Simulation summary

Cd$_{2}$Zn$_{5}$S$_{5}$Te$_{2}$ [R3m, rhombohedral], nitrogen incorporated on the sulfur sublattice (NS) (site 1 of 5), 1 out of 15 by DFT (r2SCAN) (remark: doubtful: the moment doesn't fit the electron count, so bands are partly filled on this k-mesh) -> cell spin magnetic moment 0.539 μB, largest on-site spin moment 0.053 μB
Sr$_{2}$AuIn$_{3}$ [Cm, monoclinic], (010) face, 4.9 Å thick by r2SCAN+SOC -> E$_{vac}$ − E$_{F}$ 3.32 eV
MnRhCoSi [F$\bar{4}$3m, cubic] by DFT (r2SCAN) -> mean atomic volume 12.2 Å³ per atom
RuAlO$_{4}$ [P2$_{1}$/c, monoclinic], sulfur incorporated on the oxygen sublattice (SO) (next to 2 Al and 1 Ru), 1 out of 24 by DFT (r2SCAN) (remark: doubtful: the cells may be in different spin or electronic states, so their differences needn't come from the stated change) -> substitution energy E$_{sub}$ 3.33 eV
HfPdCuIn [F$\bar{4}$3m, cubic], (110) face, 9.1 Å thick by DFT (r2SCAN) -> mean nearest-neighbour (NN) spacing 2.728 Å, slab thickness d between the centres of the outermost atoms 7.015 Å, min. internuclear distance 2.688 Å
SrPdBi$_{2}$O$_{6}$ [R3, rhombohedral], sodium incorporated on the strontium sublattice (NaSr), 1 out of 4 by hybrid DFT (HSE06) -> calculated HOMO-LUMO energy gap ΔE$_{HL}$ 1.026 eV, cell spin magnetic moment 1 μB, largest on-site spin moment 0.155 μB
HfIrCu$_{4}$ [F$\bar{4}$3m, cubic], neutral vacant copper site (VCu), simulation box of 24 atoms by DFT (PBEsol) -> DOS near E$_{F}$ (about ±0.4 eV) 0.616 states/eV per atom
Co$_{2}$Pd$_{7}$Ni$_{5}$ [P3m1, trigonal], gold incorporated on the nickel sublattice (AuNi) (site 5 of 5), 20% Au doping by mBEEF -> DOS near E$_{F}$ (about ±0.4 eV) 0.902 states/eV per atom, spin polarisation near the Fermi level -55.22 %, cell spin magnetic moment 9.607 μB, largest on-site spin moment 2.107 μB
Hf$_{2}$Zr$_{2}$S$_{7}$Te [Pm, monoclinic] by DFT (LDA) -> DOS near E$_{F}$ (about ±0.4 eV) 0.156 states/eV per atom
Pd3InSn [C2/m], (100) surface, 19.4 Å film by DFT (r2SCAN) -> E$_{vac}$ − E$_{F}$ 4.25 eV
K2BaThS4 [P2/m], Nb substituting for Th, 1 in 4 by DFT (r2SCAN) -> cell spin magnetic moment 1 μB, largest on-site spin moment 0.708 μB
VPd12Ag3 [P4/mmm], neutral Ag vacancy (site 2 of 2), 32-atom cell, from the pure elements by MS-PBEl (remark: doubtful: it includes the strain energy of another functional's geometry) -> formation enthalpy 1.49 eV
potassium lanthanum sulfide (KLaS$_{2}$) [R$\bar{3}$m, rhombohedral], (11$\bar{2}$0) face, 8.5 Å thick by DFT (PBEsol) -> calculated direct band gap 2.550 eV
Pt$_{6}$Ga$_{8}$Si [R$\bar{3}$, rhombohedral], (0001) face, 10.5 Å thick by HSE12s -> E$_{vac}$ − E$_{F}$ 4.12 eV
TaNb$_{3}$Ru$_{4}$ [P4/mmm, tetragonal], (110) face, 4.3 Å thick by DFT (r2SCAN) -> mean nearest-neighbour (NN) spacing 2.604 Å, slab thickness d between the centres of the outermost atoms 2.203 Å, min. internuclear distance 2.597 Å
Pb$_{2}$Sn$_{6}$Se$_{5}$S$_{3}$ [Cm, monoclinic] by r2SCAN+rVV10 -> nearest-neighbor distance averaged over S atoms 2.630 Å, nearest-neighbor distance averaged over Se atoms 2.727 Å
In3GaTeSe3 [Pmn21], neutral Se-on-Ga antisite, 32-atom cell, from the pure elements by HSE06+D3(BJ) (remark: doubtful: it includes the strain energy of another functional's geometry) -> formation enthalpy 2.02 eV
Se4TeO [C2] by M06-2X (remark: doubtful) -> strong-absorption onset (α = 10 μm⁻¹) 4.420 eV, RI at 589 nm 2.885
La$_{2}$NiGa$_{10}$ [I4/mmm, tetragonal], (101) face, 8.5 Å thick by DFT (r2SCAN) -> surface energy per unit area 0.97 J m⁻²
VMo$_{6}$ [R$\bar{3}$m, rhombohedral] by DFT (PBEsol) -> DOS near E$_{F}$ (about ±0.4 eV) 0.560 states/eV per atom
LaZrGe [I4/mmm, tetragonal], neutral vacant lanthanum site (VLa), 30-atom cell, chemical potentials of the pure elements by vdW-DF-cx (remark: doubtful: it includes the strain energy of another functional's geometry) -> formation enthalpy 3.14 eV
CdAl$_{2}$S$_{3}$Se [P1, triclinic], phosphorus incorporated on the selenium sublattice (PSe), 1 out of 5 by SOGGA11 -> cell spin magnetic moment 1 μB, largest on-site spin moment 0.345 μB
Sc$_{3}$Te$_{4}$ [C2/m, monoclinic], (110) face, 11.6 Å thick by DFT (r2SCAN) -> mean nearest-neighbour (NN) spacing 2.832 Å, slab thickness d between the centres of the outermost atoms 10.95 Å, min. internuclear distance 2.768 Å
CaC4O4 [I41/amd] by vdW-DF -> calculated width of the largest electronic gap close to E$_{F}$ 4.042 eV, calculated HOMO-LUMO energy gap ΔE$_{HL}$ 4.042 eV
Ba$_{2}$CdPoO$_{6}$ [Fm$\bar{3}$m, cubic], iodine incorporated on the polonium sublattice (IPo), 1 out of 4 by hybrid DFT (HSE06) (remark: doubtful: it includes the strain energy of another functional's geometry) -> substitution energy E$_{sub}$ 0.47 eV
Ru$_{2}$Co$_{2}$NiAl$_{5}$, slab model of the (11$\bar{2}$0) surface, thickness ≈ 8 Å, indices referred to the ordered cell by HISS -> calculated electronic band gap 0.00 eV
Sr2ZnIn2 [C2/m], Mg substituting for Zn, 1 in 6 by DFT (r2SCAN) -> DOS near E$_{F}$ (about ±0.4 eV) 0.632 states/eV per atom
Ta$_{2}$S [P4/nmm, tetragonal] by rVV10 -> DOS near E$_{F}$ (about ±0.2 eV) 0.612 states/eV per atom
BaAgInP$_{2}$ [C2/m, monoclinic], (100) face, 12.9 Å thick by MS-B86bl -> conduction band minimum below the vacuum level 2.88 eV
AuIn [P6$_{3}$/mmc, hexagonal], mercury incorporated on the indium sublattice (HgIn), 1 out of 16 by GAM (remark: doubtful: it includes the strain energy of another functional's geometry) -> substitution energy E$_{sub}$ 0.68 eV
KScRu$_{2}$O$_{6}$ [Imm2, orthorhombic] by SevenNet-l3i5 (machine-learned potential) -> wavenumber of the lowest-lying optical phonon at the Brillouin zone centre (negative if imaginary) -118.4 cm-1
TaNbS$_{5}$ [C2, monoclinic] by DFT (r2SCAN) -> mean Ta–neighbor distance (6 nearest neighbors) 2.503 Å, mean Nb–neighbor distance (6 nearest neighbors) 2.512 Å